Calculations on the reaction Mo(CH3)Cl4* → MoCl4* + CH3* on Mo(110) with harmonic transition-state theory on r²SCAN+rVV10//rev-vdW-DF2 (remark: the same calculation in rev-vdW-DF2 missed its lab check on barriers; only an estimate, as no saddle converged; a reactant or product has no intact minimum) yield a common logarithm of the rate constant of the back reaction in s⁻¹ per site, at 300 °C and unit coverages of -1.3. With harmonic transition-state theory on rev-vdW-DF2, we obtain for Zn(C2H5)Cl* dissociation to Zn(C2H5)* + Cl* at the (111) surface of iridium (remark: this method missed its lab check on barriers) a common logarithm of the rate constant of the back reaction in s⁻¹ per site, at 300 °C and unit coverages of 10.6 and a log10 of the reactive sticking coefficient at 300 °C of 0.0. Calculations on the reaction NH* + O* → OH* + N* on Si-terminated CoSi2(111) precovered with 16.1 Si per nm² (1.12 nm² cell) with harmonic transition-state theory on rev-vdW-DF2 (remark: this method missed its lab check on clean surfaces' barriers; the surface itself rearranges) yield a common logarithm of the rate constant of the back reaction in s⁻¹ per site, at 300 °C and unit coverages of 5.7. With harmonic transition-state theory on optB88-vdW//rev-vdW-DF2, we obtain for bond cleavage in Mo(NH2)Br* yielding Mo(NH)Br* and H* on the Mo/N-terminated (001) facet of β-phase Mo2N (remark: the same calculation in rev-vdW-DF2 missed its lab check on barriers) a common logarithm of the rate constant of the back reaction in s⁻¹ per site, at 300 °C and unit coverages of 1.8. With harmonic transition-state theory on RPBE//rev-vdW-DF2, we obtain for the reaction cyclo[CHCHCHCHCHCHCHCH]* → CHCHCHCHCHCHCHCH* on Cu(111) (remark: only an estimate, as no saddle converged) a log10 of the reverse rate constant in s⁻¹ at 300 °C of 6.1 and a log10 of the reactive sticking coefficient at 300 °C of -23.7. With harmonic transition-state theory on rev-vdW-DF2, we obtain for the conversion of adsorbed NH3 and adsorbed fluorine into adsorbed NH2 and adsorbed HF on Al/Rh-terminated RhAl(110) (remark: this method missed its lab check on barriers) a common logarithm of the rate constant of the back reaction in s⁻¹ per site, at 300 °C and unit coverages of 10.5. With harmonic transition-state theory on RPBE//rev-vdW-DF2, we obtain for the decomposition of chemisorbed or physisorbed AlHCl to surface-bound AlCl and H on Al/Ir-terminated IrAl(110) a common logarithm of the rate constant of the back reaction in s⁻¹ per site, at 300 °C and unit coverages of 11.0. Calculations on fluorine transfer to the surface (SiF3CH3* → SiF2CH3* + F*) on tetragonal MoSi2(112) with Si termination and an initial F adatom density of 14.5 nm⁻² (1.24 nm² cell) with harmonic transition-state theory on optB88-vdW//rev-vdW-DF2 (remark: the same calculation in rev-vdW-DF2 missed its lab check on clean surfaces' barriers; the surface itself rearranges; the layer rearranges into a higher form than its reference, and a lower one may exist; an adsorbed state may be short-lived; the layer has a lower arrangement that the search missed; counts from the reactant's rearranged layer; the top may be too high, as its layer is in a higher form than the reactant's; may include a further rebuilding of the surface) yield a common logarithm of the rate constant of the back reaction in s⁻¹ per site, at 300 °C and unit coverages of 2.2.